Q: What does ωB97X-D3(BJ) give for the gas-phase ligand exchange WCl6 + SiH2I2 → WCl5I + SiH2ClI?
A: The entropy of reaction at 298 K and 1 bar is 21.2 J/(mol K) and the ZPE correction to ΔH_rxn is 0.0 kJ mol⁻¹.

Task: estimate the r2SCAN+rVV10 result for the reaction GaMe3 → GaMe2* + Me* (GaMe3 = trimethylgallium) at a full inhibitor layer of aniline (bound by aniline → C6H6N* + ½ H2; 2.6 per nm²) on bare Mo(110) surface (A = 1.54 nm² per cell) (remark: an unconfirmed saddle; the inhibitors move aside, over an unknown barrier).
Answer: partial charge of the reacting Ga atom at the transition state from Bader analysis 0.83 e and partial charge of the reacting C atom at the transition state from Bader analysis -0.64 e

Q: What does HSE06-D3(BJ)//r2SCAN+rVV10 give for the etch step (*O)2SiF2 + HF(g) → (*O)SiF3 + *OH (HF breaking the Si-O back bond, with a neighbouring group of the surface as the proton's relay; once the site has reacted with 1 HF) on a-SiO2 with 4.1 OH/nm² (1.45 nm² cell, Si site starting with 1.57 and 1.58 Å bonds to F and 1.59 and 1.61 Å bonds to O) (remark: r2SCAN+rVV10 missed its lab check on barriers; a lower path may exist; one patch of a glass that a learned potential made; one site of one small amorphous model; the surface is metastable, as it has a lower form)?
A: The Ea from the adsorbed state is 2.12 eV, the TS energy relative to separated reactants is 1.52 eV and the backward reaction barrier is 1.86 eV.

Q: What does LAK ΔSCF on r2SCAN geometries give for an O atom (bonded to 3 Hf at 2.04 to 2.15 Å; 3.1 Å from the defect's centre; 4.4 Å into the monoclinic HfO2(010) from the electrode's outer plane) at an O vacancy (4.3 Å into the monoclinic HfO2(010) from the electrode's outer plane) in a stack of monoclinic HfO2(010) between TiN(001) electrodes (remark: atoms' shifts narrowly missed their lab check; one small model of the interface; the stack has a lower, rebuilt form; includes a wider rearrangement of the stack; the oxide's binding energies are probably too high)?
A: The Fermi-level-referenced O 1s binding energy (calibrated with one measured line) is 531.90 eV.

Task: estimate the harmonic transition-state theory on optB88-vdW//rev-vdW-DF2 result for *W(CO)6 + *O → *W(CO)5 + *CO2 on W(110) (remark: the same calculation in rev-vdW-DF2 missed its lab check on barriers; a lower minimum lies just before the saddle; DFT didn't follow the whole path).
Answer: log10 of the forward reaction rate per site in s⁻¹ at unit coverages and 200 °C 11.9, log10 of the forward reaction rate per site in s⁻¹ at unit coverages and 300 °C 11.9 and log10 of the forward reaction rate per site in s⁻¹ at unit coverages and 400 °C 11.9

Q: What does HSE06 (partly with r2SCAN force constants) + T-matrix and Boltzmann transport give for Fe on C's site in 3C-SiC [F-43m] (neutral, Fe relaxed off the site, like an interstitial beside a vacancy, 1e20 defects/cm³) (remark: the same calculation in r2SCAN missed its lab check; may not be converged in the phonon mesh; from a small supercell, whose images affect the defect strongly)?
A: The phonon thermal conductivity degradation (T = 300 K) is 66 % and the excess thermal resistivity at 300 K is 3.5 m K/kW.

Q: What does GGA-PBEsol give for perovskite BaTiO3 with 2 Y substituting for Ba and 1 Ba vacancy per 8 formula units (lowest-energy configuration found, zero stress, space group P4mm, pseudocubic axes with a ≤ b ≤ c) (remark: not checked against measurements; functionals give different forms of the perovskite cell; includes local shifts around the defects)?
A: The avg. Ti polar shift ∥ a is 0.000 Å, the average b-axis polar displacement of titanium atoms is 0.000 Å and the average polar shift of Ti in the c direction is 0.313 Å.

Q: What does r²SCAN give for Mg2Au [Pnma] (DFT-r2SCAN optimised structure, b0 < a0 < c0)?
A: The ballistic conductance per unit area across the (111) plane is 0.711 ×10¹⁵ S/m².

Task: estimate the RPBE//rev-vdW-DF2 result for the bond scission of adsorbed CH2CHC(O)CHCCC that gives CH2CC(O)CHCCC* and H* on iridium (211) (remark: the barrier may be far too high, as the path may not begin at the reactant's lowest pose).
Answer: ETS − EIS, with the adsorbed reactant as initial state 0.58 eV

Task: estimate the ωB97M-V//ωB97X-D3(BJ) result for the gas-phase dissociation MoMe(CO)2⁻ → Mo(CO)2 + CH3⁻ (remark: not checked against measurements; a ground state's spin is unsure).
Answer: fragmentation energy at 0 K 4.05 eV

Task: estimate the r2SCAN-D4/SMD//B3LYP-D4 with no outer waters result for the aqueous conversion of [Si(C2HO4)(OH)3(H2O)] (trigonal bipyramidal, singlet, ligand bound by 1 carboxyl O, protonated at carboxyl O) to [Si(C2O4)(OH)2(H2O)2] (octahedral, singlet, ligand bound by 2 carboxyl O) (balanced by liquid water; ligand, in any protonation state: oxalate) (remark: not checked against measurements).
Answer: standard-state Gibbs free energy change (25 °C) 16.6 kJ mol⁻¹

Q: What does HSE06 + Boltzmann transport with a constant mean free path give for K3Au5Pb [Imma] (geometry optimized at the r²SCAN level, axis convention a < c < b) (remark: the same calculation in r2SCAN missed its lab check; a component's sign depends on the scattering that is assumed; so anisotropic that a polycrystal's value can lie far from the mean)?
A: The ordinary RH at 295 K (H ∥ a, low-field limit, negative if electron-like) is -43.7 ×10⁻¹⁰ m³/C, the ordinary low-field Hall coefficient RH for B ∥ b at 295 K (negative for electrons) is -5.07 ×10⁻¹⁰ m³/C, the RH (ordinary, B → 0, B ∥ c, T = 295 K, negative if electron-like) is -33.5 ×10⁻¹⁰ m³/C and the 295 K ordinary Hall coeff. (low field, avg. over directions, − for electrons, + for holes) is -27.4 ×10⁻¹⁰ m³/C.